First-principles data

V3S4 (trivanadium tetrasulfide) in #176, Br_S (4-fold site), dopant: Br, 6.25% by PBEsol => density of states within about 0.4 eV of the Fermi level 0.549 states/eV per atom
Sc6GeS5 in #12 by r2SCAN+SOC => density of states within about 0.4 eV of the Fermi level 0.438 states/eV per atom